Within r2SCAN+rVV10, a C atom (in a molecule with no bond to the surface; bonded to H and 2 C) of intact adsorbed acetylacetone (enol) on trimethylsilylated α-cristobalite SiO2(101) (2.4 OSiMe3/nm², 2.4 OH/nm²) (coverage 0.61 per nm²) (remark: one of several forms of this termination; at best metastable, as a reacted form is lower) is found to have a bond length C-H of 1.08 Å, a shortest bond length C-C of 1.37 Å, a longest bond length C-C of 1.42 Å and a height above the adsorbate-free surface's top heavy atom of 0.9 Å.